1. CsAgS₃ [C2/c], Sb substitutional on S (6-fold site), 1 out of 24: r²SCAN lattice constant a 6.165 Å, lattice constant b 13.45 Å, lattice constant c 7.663 Å, mean distance from the doped site to its 2 nearest neighbours 2.431 Å, change in volume per atom 2.126 %
2. Pt2CuAl [P4/mmm], Co substituting for Al, 1 in 8: r²SCAN lattice constant a 3.967 Å, lattice constant c 3.491 Å, mean distance from the doped site to its 12 nearest neighbours 2.699 Å, change in volume per atom -0.119 %
3. La5GaSe4 [I4/m], Br substituting for Se, 1 in 12: r²SCAN lattice constant a 9.761 Å, lattice constant c 6.142 Å, mean distance from the doped site to its 6 nearest neighbours 3.171 Å, change in volume per atom 0.142 %
4. Nb₂Mn₃Pd [P6₃/mmc], Pt substitutional on Pd, 1 out of 6: r²SCAN lattice constant a 4.767 Å, lattice constant c 8.327 Å, mean distance from the doped site to its 12 nearest neighbours 2.685 Å, change in volume per atom 0.095 %
5. RhPtCu2 [Cm]: r²SCAN lattice constant a 4.631 Å, lattice constant b 2.672 Å, lattice constant c 8.715 Å
6. Zr₃Ti₂S₁₀ [P1̄], Sb substitutional on S (site 2 of 5), 1 out of 20: r²SCAN+D3(BJ) lattice constant a 3.564 Å, lattice constant b 6.898 Å, lattice constant c 13.68 Å, mean distance from the doped site to its 3 nearest neighbours 2.893 Å, change in volume per atom 1.076 %
7. Hf₂NbWC₄ [P1̄], Mn substitutional on Nb, 1 out of 4: r²SCAN lattice constant a 3.183 Å, lattice constant b 5.517 Å, lattice constant c 5.520 Å, mean distance from the doped site to its 6 nearest neighbours 2.191 Å, change in volume per atom -0.880 %
8. MgFeF₄ [C2/c], Cl substitutional on F (next to 1 Fe and 2 Mg), 1 out of 16: r²SCAN lattice constant a 6.855 Å, lattice constant b 11.03 Å, lattice constant c 4.998 Å, mean distance from the doped site to its 3 nearest neighbours 2.403 Å, change in volume per atom 4.930 %
9. Ta₂WMoS₈ [Imm2], Br substitutional on S (site 4 of 4), 1 out of 16: r²SCAN+D3(BJ) lattice constant a 3.258 Å, lattice constant b 24.41 Å, lattice constant c 5.642 Å, mean distance from the doped site to its 3 nearest neighbours 2.609 Å, change in volume per atom 0.011 %
10. VZn3Pt5 [Imm2]: r²SCAN (remark: doubtful: the cells may be in different spin or electronic states, so their differences needn't come from the stated change) lattice constant a 3.658 Å, lattice constant b 8.423 Å, lattice constant c 8.471 Å
11. gray tin (tin), substitutional Mo, 1 out of 32: r²SCAN lattice constant a 6.548 Å, mean distance from the doped site to its 4 nearest neighbours 2.729 Å, change in volume per atom -0.888 %
12. cubic trivanadium silicide, As substitutional on Si, 1 out of 8: r²SCAN lattice constant a 4.682 Å, mean distance from the doped site to its 12 nearest neighbours 2.643 Å, change in volume per atom 0.265 %
13. TiNbWAl₅ [P4/mmm], Re substitutional on W, 1 out of 4: r²SCAN lattice constant a 3.910 Å, lattice constant c 8.243 Å, mean distance from the doped site to its 12 nearest neighbours 2.790 Å, change in volume per atom -0.262 %
14. BaInCrF₆ [P3m1]: r²SCAN lattice constant a 5.754 Å, lattice constant c 4.657 Å
15. In₇GaP₈ [Fmm2], Sn substitutional on In (site 1 of 3), 1 out of 14: r²SCAN lattice constant a 8.366 Å, lattice constant b 16.56 Å, lattice constant c 11.63 Å, change in volume per atom 0.729 %
16. InGa5AlP7 [Imm2]: GGA-PBEsol lattice constant a 3.890 Å, lattice constant b 3.890 Å, lattice constant c 38.62 Å